{"formula": "InGaZnO4 in a low-density amorphous state at 5.24 g/cm³", "case": "O atom (bonded to 1 In, 1 Ga and 1 Zn; 3.55 Å from the defect) at an O vacancy (charge 0; the missing O was bonded to 2 Ga and 1 Zn; nearest metals Ga at 1.5 Å, Ga at 1.6 Å, Zn at 1.9 Å, Zn at 3.1 Å and Ga at 3.7 Å)", "xc": "r2SCAN meta-GGA", "remark": "such values missed their lab check; a learned potential made the glass", "quadrupole coupling C_Q of ¹⁷O [MHz]": 4.76, "field-gradient asymmetry η": 0.66}
{"formula": "monoclinic Ga2O3", "case": "(O_i–Al_Ga) defect complex, charge -1, spin 1/2, on the Ga site with 6 O at a mean 2.00 Å, about C1 symmetry, nucleus: O with 2 Ga at 1.99 to 2.00 Å and 2 O at 2.12 to 2.13 Å, part of the defect and with the most spin", "xc": "HSE06 hybrid DFT", "remark": "this charge is never the stable one", "isotropic ¹⁷O hyperfine coupling a [MHz]": -43.7, "axial ¹⁷O hyperfine coupling b (A∥ = a + 2b) [MHz]": -116, "quadrupole coupling eQVzz/h of ¹⁷O [MHz]": -9.90, "field-gradient asymmetry η": 0.68, "net spin on the atom (in its Voronoi cell) [electrons]": 0.693, "net s spin on the atom (in its PAW sphere) [electrons]": 0.011}